First-principles data

monoclinic Zr5NbC6 (space group C2/m), (010) surface, 4.9 Å thick film; r²SCAN+SOC; N(E) within ~0.2 eV of EF: 0.432 states/eV per atom
trigonal CdTiTeO6 (space group P312); DFT-PBEsol; average volume per atom: 12.3 Å^3/atom
Hf2ZrC2N (space group P3m1), (11-20) surface, 4.9 Å film; r²SCAN+SOC; workfunction: 3.37 eV
tetragonal V3Cr5 (space group P4/mmm), neutral Cr vacancy (Vac_Cr) (next to 8 V), calculated in a cell of 32 atoms; HSE12s; N(E) within ~0.4 eV of EF: 0.572 states/eV per atom
rhombohedral BaNiSe2O8 (space group R-3), neutral O vacancy (V_O) (3-fold site), calculated in a cell of 36 atoms; PBEsol+DMFT; maximum dynamically screened moment of a d shell in the paramagnetic state: 1.885 μB; largest instantaneous d-electron local moment: 1.919 μB
rhombohedral GaAl6P4As3 (space group R3m), neutral antisite Ga on the P sublattice (Ga_P) (site 4 of 4), calculated in a cell of 42 atoms; PBEsol+D3(BJ) (remark: doubtful: the moment doesn't fit the electron count, so bands are partly filled on this k-mesh); total magnetic moment per cell: 1.75 μB; largest on-site spin moment: 0.220 μB
monoclinic NiNb2S6 (space group C2/m), neutral native Ni interstitial (Ni_i), calculated in a cell of 27 atoms; r²SCAN+rVV10; N(E) within ~0.4 eV of EF: 0.214 states/eV per atom; spin polarization ratio near the Fermi energy: -13.00 %; total magnetic moment per cell: 1.205 μB; largest on-site spin moment: 1.123 μB
rhombohedral Sr2AgO2Br (space group R-3m), (11-20) surface, 6.0 Å thick film; DFT-PBEsol; calculated lowest direct band-gap energy E_dir: 1.984 eV
hexagonal Ba4PdCuZn2 (space group P-6m2), Mg incorporated on the Zn sublattice (Mg_Zn) (next to 3 Pd), 1/8 substitution; DFT-PBEsol; substitution energy E_sub: 0.40 eV
tetragonal CoAlGe (space group P4/nmm), (100) surface, 5.8 Å thick film; DFT-PBEsol; workfunction: 4.80 eV
monoclinic ordered WSe0.5Te1.5 (space group P2/m), nanosheet, 4L; r²SCAN+rVV10; electron band mass: 0.49 m_e
hexagonal Ru3Ir2 (space group P-6m2), Au incorporated on the Ir sublattice (Au_Ir) (site 1 of 2), 25% Au substitution; DFT-r2SCAN; N(E) within ~0.4 eV of EF: 0.917 states/eV per atom
monoclinic NaRuBi2O6 (space group P21/c), (001) surface, 4.0 Å thick film; DFT-PBEsol (remark: not the ground state); largest on-site spin moment: 1.384 μB
cubic Tl3NbS4 (space group I-43m), Hg incorporated on the Tl sublattice (Hg_Tl), 8.33% Hg substitution; DFT-HSE06; calculated max. energy gap near EF: 1.280 eV; calculated ε(lowest unoccupied) − ε(highest occupied): 0.776 eV; total magnetic moment per cell: 1 μB; largest on-site spin moment: 0.357 μB; vs observed: undoped Tl3NbS4 (I-43m): optical gap = 2.5 eV (optical transmittance edge)
monoclinic ordered Al2Se2.5S0.5 (space group Cm); HSE06+D3(BJ); enthalpy of formation: -1.02 eV per atom
orthorhombic Ti2NbSi6 (space group C222), neutral H in an interstitial position (H_i), calculated in a cell of 36 atoms; r²SCAN+SOC; N(E) within ~0.4 eV of EF: 0.278 states/eV per atom
trigonal KV2Cl6 (space group P-31m); DFT-r2SCAN; average volume per atom: 26.6 Å^3/atom
orthorhombic ScPtAl (space group Pnma), (001) surface, 3.8 Å thick film; DFT-r2SCAN; N(E) within ~0.2 eV of EF: 0.678 states/eV per atom
chalcopyrite ZnSnAs2; rev-vdW-DF2; enthalpy of formation: -0.14 eV per atom; vs observed: formation enthalpy = -58.6 kJ/mol, or -0.152 eV/atom
tetragonal Sc3VRu4 (space group P4/mmm), (110) surface, 4.4 Å thick film; DFT-HSE06; N(E) within ~0.2 eV of EF: 0.315 states/eV per atom
tetragonal VNi2Zn (space group P4/mmm); DFT-PBEsol (remark: without LO-TO splitting); highest Γ-point phonon frequency: 306 cm^-1
V2Sn (space group I4/mmm); mBEEF; calculated band gap: 0.00 eV
Sn, (110) slab, thickness ≈ 8 Å, Bi substituted for the outermost Sn; BLYP; workfunction: 3.70 eV
tetragonal LaRhAsO (space group P4/nmm), (100) surface, 4.1 Å thick film; DFT-r2SCAN; workfunction: 4.29 eV